crystal & space group & case & theory & remark & result \\
\hline
α-cristobalite SiO2(101) slab with single (Q3) silanols at a coverage of 4.9 nm⁻² & - & surface O atom (bonded to Si, and to Si of the adsorbate; 0.1 Å above the adsorbate-free surface's top heavy atom) beside the adsorbed product of the step O-SiMe2(NMe2)* + H → O-SiMe2* + HNMe2 (earlier: SiMe2(NMe2)2 binds at O-H and loses NMe2 as HNMe2), coverage 0.61 per nm² & r²SCAN+rVV10 & the product may have lower forms & bond length O-Si 1.61 Å; bond length O-Si (to the adsorbate) 1.64 Å \\
Hf solute atom in the [001]-tilt Σ5 (310) symmetric grain boundary of bcc Mo & - & one solute atom per 0.78 nm² & RPBE & only its sign in r2SCAN was checked against measurements & Rice-Wang change in the work of separation per solute atom (negative if embrittling) (solute at its most stable site on either fracture surface) -0.51 eV \\
T-phase (P42/nmc) HfO2 (001) film with 6 layers of metal ions and vacuum on both sides & - & indexed on a 3.6 × 3.6 × 5.2 Å cell, with 2 × (O replaced by 2 F) on each face per 25 Å² cell & r²SCAN+rVV10 & not checked against measurements; it may have no barrier to the lower form; only metastable & change from the bulk in the spacing between cation layers 1 and 2 (counted from the surface, mean of both faces) 7.1 %; change from the bulk in the spacing between cation layers 2 and 3 (counted from the surface, mean of both faces) -1.9 %; change from the bulk in the spacing between cation layers 3 and 4 (counted from the surface, mean of both faces) -1.7 % \\
Al(CH2CHCH2)Cl on Al/Ni-terminated NiAl(110) & - & - & rev-vdW-DF2 & this method missed its lab check & formation energy (against Al(s), CH4(g), HCl(g) and H2(g)) 0.72 eV \\
amorphous ZrO2 network & - & one Ar atom & PBE0-D3(BJ) on r²SCAN+rVV10 geometries & not checked against measurements; a learned potential made the glass; in some cells a lower path may be missing, or what the saddle joins is unconfirmed, or the barrier is only a lower bound for its path & barrier to permeation (highest point of the easiest path through the glass, relative to the free gas, median over 5 cells) 5.31 eV; barrier to diffusion (highest point of the easiest path through the glass, relative to the lowest site, median over 5 cells) 4.00 eV \\
amorphous form of InGaZnO4 & - & O atom (bonded to 4 In; 2.89 Å from the defect) at an O vacancy holding one H (charge +1; as H on metal; the missing O was bonded to 1 In, 1 Ga and 1 Zn; nearest metals In at 1.9 Å, Ga at 2.3 Å, Zn at 2.4 Å, In at 2.8 Å and In at 3.4 Å) & r2SCAN & such values missed their lab check; a learned potential made the glass & quadrupole coupling C_Q of ¹⁷O 3.55 MHz; field-gradient asymmetry η 0.51 \\
*SiFN(CH3)2 → *N(CH3)2 + *SiF on the Si-terminated (111) facet of NiSi2 & - & - & harmonic transition-state theory on rev-vdW-DF2 & this method missed its lab check on barriers & log10 of the forward rate constant in s⁻¹ (200 °C) 8.8; log10 of the forward rate constant in s⁻¹ (300 °C) 9.7; log10 of the forward rate constant in s⁻¹ (400 °C) 10.3; log10 of the backward rate constant in s⁻¹ (300 °C, per site at unit coverages) 10.9 \\
CH2CCH adsorbed on Al/Sc-terminated Al3Sc(111) & - & - & r²SCAN+rVV10//rev-vdW-DF2 & the same calculation in rev-vdW-DF2 missed its lab check & formation energy (against CH4(g) and H2(g)) 3.69 eV \\
V_O + Cl near the interface of a-HfO2 on a-In2O3 & - & 0.0 Å into the amorphous HfO2 from interface 1 & HISS & one site in one model; shallow levels aren't counted & stable charge across the gap of amorphous In2O3 1 e \\
W2NiB2 & Immm & r2SCAN structure, axes a < b < c & LAK & - & mean Fermi velocity 4.43 ×10⁵ m/s \\
interfacial Ru in the Mo(110)/Si3N4(0001) coincidence interface (beta polymorph of Si3N4) & - & substituting for Mo 1.0 Å from the interface plane, one solute atom per 1.05 nm², matched at 15:2 surface cells, rotated by 19.5°, Si3N4 strained by 3.6% and 1.5% & r2SCAN & not checked against measurements; an idealized interface, with no sites tried inside the Si3N4 & segregation energy from a substitutional site in bulk Mo (negative if bound) -0.77 eV \\
Pca2₁ Hf0.5Zr0.5O2 with 6.25% Ce on the cation sites & - & (111) film at 0% biaxial strain, one quasi-random Hf15Zr15Ce2O64 cell, single domain, axis 1 the long one and 3 along the polarization as counted from fluorite & r2SCAN & not checked against measurements & piezoelectric constant d33,f of a clamped film (along its normal) -2.91 pm/V \\
HfSiO4 & I41/amd & vacancy of O next to a vacancy of O, charge -3, spin 1/2, about C1 symmetry, nucleus: O with 1 Si at 1.62 Å and 2 Hf at 2.09 to 2.26 Å, 2.26 Å from the atom with the most spin & r²SCAN on HSE06 geometries & in a test radical the isotropic part was over 25% off the all-electron value & isotropic ¹⁷O hyperfine coupling a -11.9 MHz; axial ¹⁷O hyperfine coupling b (A∥ = a + 2b) -4.42 MHz \\
Si2 Ti1 & Fddd, No. 70 & titanium–silicon divacancy, with a the shortest axis and c the longest & r2SCAN & not checked against measurements; a lower path may exist & migration volume (along a) -3.1 Å³; Vineyard attempt frequency (along a) 110 THz; magnitude of the saddle's imaginary frequency (along a) 3.1 THz \\
gaseous SiPh4 & - & - & PBE0-D3(BJ) & - & dipole moment 0.00 D; HOMO energy -7.14 eV; calculated HOMO-LUMO gap 6.28 eV; zero-point energy 961.6 kJ/mol; standard entropy at 298 K 614 J/(mol K); harmonic wavenumber of the strongest infrared band 724 cm-1 \\
decomposition of surface-bound Ru(cyclo-C(CHCH3)CHCHCHCHCH) to adsorbed Ru and adsorbed cyclo-C(CHCH3)CHCHCHCHCH on ruthenium (0001) & - & - & rev-vdW-DF2 & - & Ru-C distance in the transition state (breaking bond) 2.18 Å; magnitude of the transition state's imaginary frequency (rigid slab) 73 cm-1; net Bader charge on the adsorbate in the transition state -0.50 e; zero-point correction to the forward barrier -0.02 eV \\
layered h-GaN (constrained flat) doped with 4.17 cat.% Mg and with O on 4.17% of the anion sites & - & stress-free, one quasi-random Ga46Mg2N46O2 cell & LDA & not checked against measurements & energy relative to the wurtzite phase 442.0 meV per formula unit \\
an extra Li atom in hydrogenated amorphous silicon nitride (SiN:H) with 20% H & - & charge 0, mean over cells & HSE06 on r²SCAN geometries & not checked against measurements; the glass is a bond-switching model; charge or spin leaves the guest in some cells; the guest binds to a flaw of the glass in some cells & barrier to migrate 10 Å from its lowest site 1.16 eV \\
the gas-phase ion-pair formation e⁻ + Nb(OEt) → Nb⁺ + OEt⁻ + e⁻ & - & - & PBE0-D3(BJ)//ωB97X-D3(BJ) & not checked against measurements; an atom's spin-orbit lowering may be too small & thermochemical threshold energy at 0 K 9.43 eV \\
the reaction 3 Al3Ti(s) + Ti(N(CH3)2)2Cl2(g) → 2/3 AlCl3(s) + 2 AlN(s) + 4 TiC(s) + 19/3 Al(s) + 6 H2(g) & - & - & RPBE//rev-vdW-DF2 & this method missed its lab check, putting depositions too far uphill & electronic reaction energy -2.84 eV; reaction free energy with each gas at 1 bar (200 °C) -6.40 eV; reaction free energy with each gas at 1 bar (300 °C) -6.86 eV; reaction free energy with each gas at 1 bar (400 °C) -7.34 eV \\
hydrogenated amorphous silicon carbon nitride (SiCN:H) with 39 at.% H (model composition Si36N22C28H54) & - & reaction Si-H + H2 → Si-H + H2 of one molecule with one Si-H bond, at one 1.5 Å bond picked as typical, with the attacked Si bonded to 1 H, 1 N and 2 C, and the leaving H to 1 Si, with the molecule beside it, before it reacts & r²SCAN+rVV10 & the glass is a bond-switching model & distance from the attacked Si to the leaving H 1.50 Å; distance from the attacked Si to the molecule's attacking H 3.93 Å; distance from the molecule's attacking H to the transferred H 0.75 Å; distance from the leaving H to the transferred H 2.63 Å \\
a-Ta2O5 with a surface OH coverage of 4.7 per nm² & - & HfCl4 adsorbed on a full inhibitor layer of butylphosphonic acid (bound by BuPO3H2 + OH* → PC4H10O3* + H2O; 4.7 per nm²), 1.27 nm² cell & transition-state theory on rev-vdW-DF2//r²SCAN+rVV10 & not checked against measurements; one patch of a glass that a learned potential made; the slab has a lower form; with estimated vibrations & log10 of the rate constant of molecular desorption in s⁻¹ (150 °C) 12.6 \\
one excess Cu atom in amorphous Si-rich silicon nitride (SiN) hydrogenated to 13 at.% H & - & charge 0, mean over cells & r2SCAN & the glass is a bond-switching model; the guest binds to a flaw of the glass in some cells & net spin moment (at the start of migration) 1 μB; distance from Cu to its nearest atom (at the start of migration) 2.08 Å; strain energy of the glass (at the start of migration) 2.40 eV \\
aqueous conversion of [Co(C10H12N2O8)(H2O)]²⁻ (capped trigonal prismatic, quartet, ligand bound by 2 amine N and 4 carboxyl O) to [Co(C10H12N2O8)]²⁻ (octahedral, quartet, ligand bound by 2 amine N and 4 carboxyl O) & - & balanced by liquid water; ligand, in any protonation state: ethylenediaminetetraacetate & ωB97M-V/SMD//B3LYP-D4 with 12 explicit outer waters and a learned potential's vibrations & not checked against measurements; unsure by about 10 kJ/mol & standard Gibbs energy change at 25 °C 25.0 kJ/mol \\
zincite (ZnO) & - & H-S pair (H_i–S_O), charge +1, atom: S with 4 Zn at 2.22 to 2.31 Å, part of the defect & HSE06 ΔSCF on r²SCAN geometries & such values missed their lab check, which had only other elements & core-level S 2p binding-energy shift (relative to S on O's site at charge 0) 0.73 eV \\
WSi2 & I4/mmm & C11b structure, in shear on (001) along [100], other stresses relaxed & PBEsol & the same calculation in r2SCAN missed its lab check; in r2SCAN an instability sets in before the peak & ideal shear strength (first peak of the true stress) 39.6 GPa \\
gas-phase MoBr4 + AlH(CH3)2 ligand-exchange product complex before dissociation into MoHBr3 and Al(CH3)2Br & - & triplet & ωB97X-D3(BJ) & - & entropy at 298 K and 1 bar relative to the separated reactants -158.7 J/(mol K); Br-Al distance (additional bond between the two reactants) 2.49 Å; Br-Al Mayer bond order (additional bond between the two reactants) 0.49; total Hirshfeld charge on the first reactant's atoms 0.02 e; net spin population on the first reactant's atoms 1.98 \\
P1 Ta1 & I41md, No. 109 & suspended 1.24 nm diameter [110]-oriented nanowire, 36 atoms per repeat, as Ta18P18, 300 K, current along the wire & PBEsol on rescaled r²SCAN geometries & not checked against measurements; partly reconstructed from the ideal cut; the k-mesh may miscount a channel & ballistic conductance 4.95 G₀; ballistic conductance per cross-sectional area 0.322 ×10¹⁵ S/m²; ratio to the bulk's ballistic conductance per area 5.94; ratio to the bulk's conductivity (at the same constant relaxation time) 2.79 \\
Al & Fm-3m & Ti-Ti pair (Ti on Al's site), 108-site supercell, 2.86 Å apart, on lattice sites 2.82 Å apart, sharing 4 host neighbours & r2SCAN & - & change in the relaxation volume on pairing 0.4 Å³; largest displacement of a host atom 0.04 Å; Bader charge of Ti 0.88 e; shortest Ti-Al distance 2.79 Å; displacement of Ti off the lattice site 0.02 Å \\
the reaction CHOH* → HCO* + H* on Al/Ir-terminated IrAl(110) & - & - & r²SCAN+rVV10//rev-vdW-DF2 & the same calculation in rev-vdW-DF2 missed its lab check & activation barrier from the adsorbed reactant 0.46 eV \\
EI fragmentation of gaseous Mo(PH3) to Mo⁺ (Mo(PH3) + e⁻ → Mo⁺ + PH3 + 2e⁻) & - & - & CCSD(T)//ωB97X-D3(BJ) & not checked against measurements; a species has a lower, rearranged form & thermochemical threshold energy at 0 K 7.23 eV \\
In1 P1 & F-43m, No. 216 & under a constant hydrostatic pressure of 4 GPa, in tension along [111], other stresses relaxed, stress and strain counted from the hydrostatic state & r2SCAN & past the first instability in r2SCAN & transverse strain (along [1-10], at 17.5% tensile strain) -3.1 %; transverse strain (along [1-10], at 20% tensile strain) -3.1 %; transverse strain (along [1-10], at 22.5% tensile strain) -3.0 % \\